Sc$_{2}$SeP (space group R$\bar{3}$m, rhombohedral)
functional: HSE06
elastic constant C13: 58.40 GPa
elastic constant C33: 166.1 GPa
elastic constant C44: 76.63 GPa
Poisson's ratio (Hill average): 0.217
longitudinal speed of sound in a polycrystal: 6.563 km/s
transverse speed of sound in a polycrystal: 3.943 km/s

lithium niobium oxide Li$_{3}$NbO$_{4}$ (space group I$\bar{4}$2m, tetragonal)
functional: HSE06
elastic constant C13: 51.74 GPa
elastic constant C33: 88.62 GPa
elastic constant C44: 50.60 GPa
Poisson's ratio (Hill average): 0.271
longitudinal speed of sound in a polycrystal: 5.836 km/s
transverse speed of sound in a polycrystal: 3.271 km/s

HfZrCO (space group P4/mmm)
functional: PBEsol
elastic constant C13: 91.64 GPa
elastic constant C33: 581.0 GPa
elastic constant C44: 100.4 GPa
Poisson's ratio (Hill average): 0.267
longitudinal speed of sound in a polycrystal: 6.412 km/s
transverse speed of sound in a polycrystal: 3.613 km/s

La$_{2}$Co$_{2}$O$_{3}$S$_{2}$ (space group I4/mmm, tetragonal)
functional: PBEsol
remark: not the ground state
elastic constant C13: 49.59 GPa
elastic constant C33: 96.56 GPa
elastic constant C44: 26.69 GPa
largest spin moment on one atom: 2.086 μB
Poisson's ratio (Hill average): 0.296
longitudinal speed of sound in a polycrystal: 4.724 km/s

strontium calcium telluride Sr$_{2}$CaTe$_{3}$ (space group P$\bar{3}$m1, trigonal)
functional: PBEsol
elastic constant C13: 26.56 GPa
elastic constant C33: 58.56 GPa
elastic constant C44: 30.83 GPa
Poisson's ratio (Hill average): 0.246
longitudinal speed of sound in a polycrystal: 3.750 km/s
transverse speed of sound in a polycrystal: 2.177 km/s

MgAg$_{2}$SiS$_{4}$ (space group I$\bar{4}$, tetragonal)
functional: HISS
elastic constant C13: 54.17 GPa
elastic constant C33: 77.74 GPa
elastic constant C44: 25.26 GPa
Poisson's ratio (Hill average): 0.358
longitudinal speed of sound in a polycrystal: 4.823 km/s
transverse speed of sound in a polycrystal: 2.268 km/s

BiTeF (space group P3m1, trigonal)
functional: PBEsol+D3(BJ)
remark: doubtful: it relaxed to a cell whose proportions differ from the given one's by over 8%
elastic constant C13: 40.72 GPa
elastic constant C33: 45.43 GPa
elastic constant C44: 26.16 GPa
Poisson's ratio (Hill average): 0.318

Nb-Rh-Co compound NbRhCo$_{2}$ (space group P4/mmm, tetragonal)
functional: PBEsol
elastic constant C13: 189.8 GPa
elastic constant C33: 405.4 GPa
elastic constant C44: 189.3 GPa
Poisson's ratio (Hill average): 0.265
longitudinal speed of sound in a polycrystal: 6.681 km/s
transverse speed of sound in a polycrystal: 3.776 km/s

Zn$_{3}$S$_{2}$Te (space group R3m, rhombohedral)
functional: PBEsol
elastic constant C13: 38.77 GPa
elastic constant C33: 127.3 GPa
elastic constant C44: 23.53 GPa
Poisson's ratio (Hill average): 0.305
longitudinal speed of sound in a polycrystal: 4.614 km/s
transverse speed of sound in a polycrystal: 2.443 km/s

Li2MoBr6 (space group R-3)
functional: rVV10
elastic constant C13: 10.02 GPa
elastic constant C33: 32.64 GPa
elastic constant C44: 7.30 GPa
largest spin moment on one atom: 1.673 μB
Poisson's ratio (Hill average): 0.280

rubidium lanthanum selenide RbLaSe$_{2}$ (space group P$\bar{3}$m1, trigonal)
functional: PBEsol
elastic constant C13: 16.25 GPa
elastic constant C33: 60.11 GPa
elastic constant C44: 13.42 GPa
Poisson's ratio (Hill average): 0.281
longitudinal speed of sound in a polycrystal: 3.426 km/s
transverse speed of sound in a polycrystal: 1.892 km/s

Sr2MgAg (space group P4mm)
functional: HSE06
elastic constant C13: 15.26 GPa
elastic constant C33: 35.82 GPa
elastic constant C44: 13.41 GPa
Poisson's ratio (Hill average): 0.254
longitudinal speed of sound in a polycrystal: 3.257 km/s
transverse speed of sound in a polycrystal: 1.870 km/s

barium palladium telluride BaPdTe$_{2}$ (space group I$\bar{4}$m2, tetragonal)
functional: r2SCAN
elastic constant C13: 38.91 GPa
elastic constant C33: 69.48 GPa
elastic constant C44: 20.48 GPa
Drude plasma energy (mean over directions): 2.837 eV
Drude plasma energy (in the basal plane): 2.963 eV
Drude plasma energy (along c): 2.566 eV

Sr$_{2}$SeH$_{2}$ (space group I4/mmm, tetragonal)
functional: PBEsol
elastic constant C13: 22.34 GPa
elastic constant C33: 75.96 GPa
elastic constant C44: 18.07 GPa
Poisson's ratio (Hill average): 0.268
longitudinal speed of sound in a polycrystal: 4.181 km/s
transverse speed of sound in a polycrystal: 2.353 km/s

AgAlSiTe$_{4}$ (space group I$\bar{4}$, tetragonal)
functional: r2SCAN
elastic constant C13: 26.46 GPa
elastic constant C33: 48.49 GPa
elastic constant C44: 26.00 GPa
Poisson's ratio (Hill average): 0.257
longitudinal speed of sound in a polycrystal: 3.305 km/s
transverse speed of sound in a polycrystal: 1.890 km/s

potassium aluminum indium telluride K$_{2}$AlInTe$_{4}$ (space group I$\bar{4}$2m, tetragonal)
functional: LDA
elastic constant C13: 11.27 GPa
elastic constant C33: 65.64 GPa
elastic constant C44: 13.49 GPa
Poisson's ratio (Hill average): 0.246
longitudinal speed of sound in a polycrystal: 2.997 km/s
transverse speed of sound in a polycrystal: 1.740 km/s

Ta4Rh4Ga2BiSb (space group I-4)
functional: PBEsol
elastic constant C13: 141.9 GPa
elastic constant C33: 256.0 GPa
elastic constant C44: 78.28 GPa
Poisson's ratio (Hill average): 0.329
longitudinal speed of sound in a polycrystal: 4.772 km/s
transverse speed of sound in a polycrystal: 2.407 km/s

Zr-Ag-Al compound Zr$_{2}$AgAl (space group P4/mmm, tetragonal)
functional: PBEsol
elastic constant C13: 94.51 GPa
elastic constant C33: 171.0 GPa
elastic constant C44: 83.06 GPa
Drude plasma energy (mean over directions): 4.566 eV
Drude plasma energy (in the basal plane): 5.059 eV
Drude plasma energy (along c): 3.367 eV

gallium aluminum phosphide GaAl$_{6}$P$_{7}$ (space group R3m, rhombohedral)
functional: PBEsol
elastic constant C13: 46.30 GPa
elastic constant C33: 167.2 GPa
elastic constant C44: 41.09 GPa
Poisson's ratio (Hill average): 0.272
Vickers hardness (empirical estimate): 7.041 GPa
longitudinal speed of sound in a polycrystal: 7.559 km/s

CsNaLi2Se2 (space group P4mm)
functional: PBEsol
elastic constant C13: 13.64 GPa
elastic constant C33: 30.16 GPa
elastic constant C44: 4.14 GPa
Poisson's ratio (Hill average): 0.306
longitudinal speed of sound in a polycrystal: 3.073 km/s
transverse speed of sound in a polycrystal: 1.626 km/s

Sc2Se3 (space group R-3c)
functional: r2SCAN
elastic constant C13: 52.91 GPa
elastic constant C33: 115.8 GPa
elastic constant C44: 40.35 GPa
Poisson's ratio (Hill average): 0.300
longitudinal speed of sound in a polycrystal: 5.110 km/s
transverse speed of sound in a polycrystal: 2.731 km/s

Au-Ni-Zn compound AuNi$_{2}$Zn (space group I$\bar{4}$m2, tetragonal)
functional: PBEsol
elastic constant C13: 164.8 GPa
elastic constant C33: 231.5 GPa
elastic constant C44: 78.41 GPa
Drude plasma energy (mean over directions): 4.691 eV
Drude plasma energy (in the basal plane): 4.516 eV
Drude plasma energy (along c): 5.023 eV

Sc-Rh-Pt compound Sc$_{2}$RhPt (space group P4/mmm, tetragonal)
functional: PBEsol
elastic constant C13: 141.8 GPa
elastic constant C33: 168.8 GPa
elastic constant C44: 59.30 GPa
Poisson's ratio (Hill average): 0.381
longitudinal speed of sound in a polycrystal: 4.615 km/s
transverse speed of sound in a polycrystal: 2.025 km/s

K2LiSb (space group R3m)
functional: optB88-vdW
elastic constant C13: 6.20 GPa
elastic constant C33: 15.53 GPa
elastic constant C44: 9.07 GPa
Poisson's ratio (Hill average): 0.236
longitudinal speed of sound in a polycrystal: 3.105 km/s
transverse speed of sound in a polycrystal: 1.825 km/s

EuRhSi (space group P4/nmm)
functional: PBEsol
elastic constant C13: 42.29 GPa
elastic constant C33: 84.51 GPa
elastic constant C44: 38.59 GPa
largest spin moment on one atom: 6.816 μB
Poisson's ratio (Hill average): 0.232
longitudinal speed of sound in a polycrystal: 4.202 km/s

YHCl2 (space group P63/mmc)
functional: optB88-vdW
elastic constant C13: 9.24 GPa
elastic constant C33: 33.44 GPa
elastic constant C44: 8.03 GPa
Poisson's ratio (Hill average): 0.247

Ba2PtSi (space group R3m)
functional: PBEsol
elastic constant C13: 2.43 GPa
elastic constant C33: 23.21 GPa
elastic constant C44: 1.44 GPa
Drude plasma energy (mean over directions): 2.356 eV
Drude plasma energy (in the basal plane): 2.665 eV
Drude plasma energy (along c): 1.565 eV

lithium zinc lead oxide Li$_{2}$ZnPbO$_{4}$ (space group I$\bar{4}$2m, tetragonal)
functional: PBEsol
elastic constant C13: 67.66 GPa
elastic constant C33: 69.21 GPa
elastic constant C44: 45.46 GPa
Poisson's ratio (Hill average): 0.334
longitudinal speed of sound in a polycrystal: 4.369 km/s
transverse speed of sound in a polycrystal: 2.181 km/s

KLiMgSe2 (space group I-4m2)
functional: PBEsol
elastic constant C13: 10.88 GPa
elastic constant C33: 40.87 GPa
elastic constant C44: 4.94 GPa
Poisson's ratio (Hill average): 0.296
longitudinal speed of sound in a polycrystal: 3.558 km/s
transverse speed of sound in a polycrystal: 1.917 km/s

rubidium cadmium oxide Rb$_{2}$CdO$_{2}$ (space group I4/mmm, tetragonal)
functional: PBEsol
elastic constant C13: 22.22 GPa
elastic constant C33: 78.05 GPa
elastic constant C44: 8.77 GPa
Poisson's ratio (Hill average): 0.310
longitudinal speed of sound in a polycrystal: 3.180 km/s
transverse speed of sound in a polycrystal: 1.668 km/s

calcium magnesium oxide Ca$_{2}$MgO$_{3}$ (space group P$\bar{3}$m1, trigonal)
functional: PBEsol
elastic constant C13: 67.21 GPa
elastic constant C33: 252.4 GPa
elastic constant C44: 85.92 GPa
Poisson's ratio (Hill average): 0.235
longitudinal speed of sound in a polycrystal: 8.195 km/s
transverse speed of sound in a polycrystal: 4.823 km/s

potassium palladium hydride K$_{2}$PdH$_{2}$ (space group I4/mmm, tetragonal)
functional: PBEsol
elastic constant C13: 8.73 GPa
elastic constant C33: 42.82 GPa
elastic constant C44: 7.75 GPa
Poisson's ratio (Hill average): 0.266
longitudinal speed of sound in a polycrystal: 3.328 km/s
transverse speed of sound in a polycrystal: 1.880 km/s